First-principles data

| Formula | System | Theory | Remark | Result |
|---|---|---|---|---|
| dissociation of adsorbed SiClF into adsorbed SiF and Cl on the Co/Si-terminated CoSi2(110) surface | - | optB88-vdW//rev-vdW-DF2 | not checked against measurements | reaction energy at infinite separation of the adsorbed species -0.25 eV |
| CaMgSi2O6 (amorphous) | reaction Mg-O + NH3 → Mg-NH2 + H-O of one molecule with one Mg-O bond, at one 1.99 Å bond picked as typical, with the attacked Mg bonded to 5 O, and the leaving O to 1 Si, 1 Mg and 1 Ca at angles of 101° and 114° to the bond, at the transition state | r2SCAN+rVV10 | a learned potential made the glass; other bonds change too; the product is barely a minimum | imaginary-mode wavenumber with the rest of the host held rigid 62 cm⁻¹; distance between the attacked Mg and the leaving O 2.81 angstrom; Mg–N distance (attacked atom to the molecule's N) 2.10 angstrom; N(molecule)–H(transferred) distance 1.54 angstrom; leaving O–transferred H separation 1.07 angstrom |